[DFT (PBE)] SrPbRuFeO₆ (F4̄3m): heat of formation = -1.48 eV per atom
[DFT (PBEsol)] calcite-type InBO₃ (remark: doubtful: it includes the strain energy of another functional's geometry): heat of formation = -2.13 eV per atom
[revPBE] Li₃Al₂GaO₆ (C2/m): heat of formation = -2.30 eV per atom
[DFT (PBEsol)] RuMnO₄ (Cmmm) (remark: doubtful): heat of formation = -1.51 eV per atom
[DFT (PBEsol)] Hf₅CP₄ (I4/m) (remark: doubtful: it includes the strain energy of another functional's geometry): heat of formation = -1.19 eV per atom
[PBE+rVV10L] GeSb₂Te₄ (R3̄m) (remark: doubtful: it includes the strain energy of another functional's geometry): heat of formation = -0.01 eV per atom [measured: formation enthalpy = -79.14 kJ/mol, or -0.1172 eV/atom (layered tetradymite-like, 298 K, silver-saturated, extrapolated from 455-505 K, EMF of galvanic cells)]
[rSCAN] MoSeTe (P6₃mc) (remark: doubtful: it includes the strain energy of another functional's geometry): heat of formation = -0.50 eV per atom
[DFT (PBE)] In₅P₃Sb₂ (Cm): heat of formation = -0.16 eV per atom
[PET-OMat-S (machine-learned potential)] PtSSe (P2₁/m), freestanding sheet, 1-layer slab (remark: doubtful: it includes the strain energy of another functional's geometry): heat of formation = -0.38 eV per atom
[DFT (PBEsol)] GeP₃ (R3̄m): heat of formation = -0.06 eV per atom
[PBE+D3(BJ)] CuSn₄ (Ccce) (remark: doubtful: it includes the strain energy of another functional's geometry): heat of formation = -0.02 eV per atom
[DFT (PBE)] TaWGe2Si2 (C2/m): heat of formation = -0.19 eV per atom
[DFT (PBEsol)] Si3GeSn2 (I-4m2): heat of formation = 0.13 eV per atom
[DFT (PBE)] Ga₃ScAl₂N₆ (P31m) (remark: doubtful: it includes the strain energy of another functional's geometry): heat of formation = -1.09 eV per atom
[PBE+D3(BJ)] Hf₂Sn₂S₃Te₃Se₂ (Pm): heat of formation = -0.73 eV per atom
[SevenNet-0 (machine-learned potential)] Pb6Sn2Se3Te5 (Amm2): heat of formation = -0.45 eV per atom
[DFT (PBE)] NaLaZr₂O₆ (Imm2) (remark: doubtful: it includes the strain energy of another functional's geometry): heat of formation = -3.19 eV per atom
[MACE-MPA-0 (machine-learned potential)] V₂RuCoSi₂ (Pmn2₁): heat of formation = -0.53 eV per atom
[MACE-MPA-0 (machine-learned potential)] Bi2O2S (I4/mmm): heat of formation = -1.10 eV per atom
[PBE+D3(BJ)] Na₂LiAg₂F₅ (Imm2) (remark: doubtful: it includes the strain energy of another functional's geometry): heat of formation = -2.00 eV per atom
[optB88-vdW] Cd₃CoSe₄ (Amm2) (remark: doubtful: it includes the strain energy of another functional's geometry): heat of formation = -0.33 eV per atom
[r2SCAN meta-GGA] Pt6CoNiSi8 (Cm) (remark: doubtful: it includes the strain energy of another functional's geometry): heat of formation = -0.64 eV per atom
[PET-MAD-S 1.6 (machine-learned potential)] NbTe4 (P4/mcc): heat of formation = -0.37 eV per atom
[DFT (PBEsol)] Pb₄SnSe₅ (I4/mmm): heat of formation = -0.52 eV per atom
[DFT (PBE)] CaPbHfTiO₆ (I4̄): heat of formation = -2.84 eV per atom
[DFT-LDA] Cr₁₂CdHgGe₂ (Fm3̄) (remark: doubtful: it includes the strain energy of another functional's geometry): heat of formation = 0.16 eV per atom
[SevenNet-l3i5 (machine-learned potential)] HfMoCN (P3m1): heat of formation = -0.60 eV per atom
[DFT (PBEsol)] chalcopyrite AgAlS₂: heat of formation = -0.76 eV per atom
[PBE+D3(BJ)] Bi2Sb4Te9 (C2/m): heat of formation = -0.16 eV per atom
[vdW-DF-C09] Ni₂Cu₃ (Immm): heat of formation = 0.04 eV per atom
[DFT (PBE)] GaAlNAs (P3m1): heat of formation = -0.33 eV per atom
[DFT-LDA] Fe₂Ni (Cmme) (remark: doubtful: it includes the strain energy of another functional's geometry): heat of formation = 0.05 eV per atom